Formula, Space group, Theory, Remark, Result, experiment
Y2TeSe2, Immm, r2SCAN and r2SCAN+rVV10, -, optical permittivity ε_opt 6.83; ionic permittivity 7.57; RI 2.61; n_max − n_min 0.212; normal-incidence reflectivity from ε∞ 0.199; electronic part of the polarisability (αel) 24.9 Å³ per formula unit, -
spinel CdY2Se4, Fd-3m, r2SCAN and r2SCAN+rVV10, -, optical permittivity ε_opt 6.39; ionic permittivity 7.07; RI 2.53; n_max − n_min 0.000; normal-incidence reflectivity from ε∞ 0.188; electronic part of the polarisability (αel) 30.5 Å³ per formula unit, -
Sr2MgP2, Cmc21, r2SCAN and r2SCAN+rVV10, -, optical permittivity ε_opt 6.87; ionic permittivity 6.65; RI 2.62; n_max − n_min 0.054; normal-incidence reflectivity from ε∞ 0.201; electronic part of the polarisability (αel) 21.1 Å³ per formula unit, -
Al2S3, Cmc21, r2SCAN and r2SCAN+rVV10, -, optical permittivity ε_opt 5.06; ionic permittivity 3.90; RI 2.25; n_max − n_min 0.247; normal-incidence reflectivity from ε∞ 0.148; electronic part of the polarisability (αel) 13.4 Å³ per formula unit, -
delafossite RhCuO2, -, hybrid DFT (HSE06), -, optical permittivity ε_opt 6.83; RI 2.61; n_max − n_min 0.346; normal-incidence reflectivity from ε∞ 0.199; electronic part of the polarisability (αel) 7.37 Å³ per formula unit, -
Ba(ClO4)2, Fddd, hybrid DFT (HSE06), -, optical permittivity ε_opt 2.48; RI 1.57; n_max − n_min 0.031; normal-incidence reflectivity from ε∞ 0.050; electronic part of the polarisability (αel) 12.1 Å³ per formula unit, -
NiFeCr4S8, F-43m, hybrid DFT (HSE06), -, optical permittivity ε_opt 13.5; RI 3.68; n_max − n_min 0.000; normal-incidence reflectivity from ε∞ 0.328; electronic part of the polarisability (αel) 46.5 Å³ per formula unit, -
CuSrSb, P6_3/mmc, hybrid DFT (HSE06), -, optical permittivity ε_opt 11.1; RI 3.33; n_max − n_min 0.461; normal-incidence reflectivity from ε∞ 0.290; electronic part of the polarisability (αel) 14.2 Å³ per formula unit, -
CsFeCl3·2H2O, Pcca, r2SCAN+U and HSE06, has imaginary modes, optical permittivity ε_opt 2.68; RI 1.64; n_max − n_min 0.088; normal-incidence reflectivity from ε∞ 0.058; electronic part of the polarisability (αel) 15.9 Å³ per formula unit; highest longitudinal-optic (LO) polar mode frequency 3557 cm-1, -
SiSe2 (silicon(IV) selenide), I-42d, r2SCAN and r2SCAN+rVV10, -, optical permittivity ε_opt 5.98; ionic permittivity 2.12; RI 2.45; n_max − n_min 0.023; normal-incidence reflectivity from ε∞ 0.176; electronic part of the polarisability (αel) 11.4 Å³ per formula unit, -
Cu2AgF5, Cmcm, r2SCAN and HSE06, -, optical permittivity ε_opt 2.63; RI 1.62; n_max − n_min 0.105; normal-incidence reflectivity from ε∞ 0.056; electronic part of the polarisability (αel) 8.57 Å³ per formula unit; highest longitudinal-optic (LO) polar mode frequency 599 cm-1, -
CaRbSb, P4/nmm, hybrid DFT (HSE06), -, optical permittivity ε_opt 5.42; RI 2.33; n_max − n_min 0.150; normal-incidence reflectivity from ε∞ 0.159; electronic part of the polarisability (αel) 17.2 Å³ per formula unit, -
CaFe3O13P3, P2_1/m, r2SCAN+U and HSE06, -, optical permittivity ε_opt 3.38; ionic permittivity 6.85; RI 1.84; n_max − n_min 0.050; normal-incidence reflectivity from ε∞ 0.087; electronic part of the polarisability (αel) 25.3 Å³ per formula unit, -
barium gadolinium niobate double perovskite, I4/m, r2SCAN and HSE06, -, optical permittivity ε_opt 4.27; ionic permittivity 42.0; RI 2.07; n_max − n_min 0.016; normal-incidence reflectivity from ε∞ 0.121; electronic part of the polarisability (αel) 19.1 Å³ per formula unit, -
MgTiF6 (magnesium fluorotitanate), Fm-3m, hybrid DFT (HSE06), -, optical permittivity ε_opt 2.06; RI 1.43; n_max − n_min 0.000; normal-incidence reflectivity from ε∞ 0.032; electronic part of the polarisability (αel) 7.06 Å³ per formula unit, -
TiBi2O5, C2/c, hybrid DFT (HSE06), -, optical permittivity ε_opt 4.73; RI 2.18; n_max − n_min 0.024; normal-incidence reflectivity from ε∞ 0.137; electronic part of the polarisability (αel) 17.1 Å³ per formula unit, -
BaMnAsF, P4/nmm, PBEsol+U, -, optical permittivity ε_opt 6.82; ionic permittivity 7.27; RI 2.61; n_max − n_min 0.552; normal-incidence reflectivity from ε∞ 0.199; electronic part of the polarisability (αel) 13.7 Å³ per formula unit, -
BaSrMgSbAs, Cmc21, hybrid DFT (HSE06), -, optical permittivity ε_opt 8.28; RI 2.88; n_max − n_min 0.081; normal-incidence reflectivity from ε∞ 0.234; electronic part of the polarisability (αel) 28.0 Å³ per formula unit, -
NaHF2, Pnnm, hybrid DFT (HSE06), -, optical permittivity ε_opt 1.71; RI 1.31; n_max − n_min 0.053; normal-incidence reflectivity from ε∞ 0.018; electronic part of the polarisability (αel) 1.98 Å³ per formula unit, "NaHF2 (R-3m): refractive index = 1.33 (single crystal, at 589 nm, along c)"
Cr2Mg3O8, C222_1, r2SCAN+U and HSE06, -, optical permittivity ε_opt 3.82; ionic permittivity 7.61; RI 1.95; n_max − n_min 0.055; normal-incidence reflectivity from ε∞ 0.104; electronic part of the polarisability (αel) 16.3 Å³ per formula unit, -
Be2K2Si6O15, Cmc2_1, DFT (r2SCAN), -, optical permittivity ε_opt 2.34; ionic permittivity 2.89; RI 1.53; n_max − n_min 0.005; normal-incidence reflectivity from ε∞ 0.044; electronic part of the polarisability (αel) 24.4 Å³ per formula unit, -
PdPS (palladium phosphide sulfide), Pbcn, hybrid DFT (HSE06), -, optical permittivity ε_opt 10.3; RI 3.21; n_max − n_min 0.884; normal-incidence reflectivity from ε∞ 0.276; electronic part of the polarisability (αel) 9.81 Å³ per formula unit, -
defect chalcopyrite zinc selenogallate, I-4, DFT (r2SCAN), -, optical permittivity ε_opt 6.73; ionic permittivity 3.05; RI 2.60; n_max − n_min 0.031; normal-incidence reflectivity from ε∞ 0.197; electronic part of the polarisability (αel) 26.6 Å³ per formula unit, -
Zn3V2O18P4, Fmm2, hybrid DFT (HSE06), -, optical permittivity ε_opt 3.05; RI 1.75; n_max − n_min 0.184; normal-incidence reflectivity from ε∞ 0.074; electronic part of the polarisability (αel) 33.7 Å³ per formula unit, -